crystal optics for second-harmonic generation (r2SCAN's bands, shifted to HSE06's gap) gives Si2B3O6N (R32, #155) (wavelength: 1064) a walk-off of the best phase-matched direction at 1064 nm of 4.5 degrees, a birefringence at 1064 nm of 0.169 and a shortest phase-matched harmonic of 192 nm.
crystal optics for second-harmonic generation (r2SCAN's bands, shifted to HSE06's gap) gives BP4O7N3 (Cc, #9) (wavelength: 1064) a walk-off of the best phase-matched direction at 1064 nm of 2.5 degrees, a birefringence at 1064 nm of 0.086 and a shortest phase-matched harmonic of 196 nm.
crystal optics for second-harmonic generation (r2SCAN+rVV10's bands, shifted to HSE06's gap) predicts that CsLiBe2I3BrCl2 (P1, #1) (wavelength: 1064) has a walk-off of the best phase-matched direction at 1064 nm of 1.8 degrees, a birefringence at 1064 nm of 0.069 and a shortest phase-matched harmonic of 355 nm.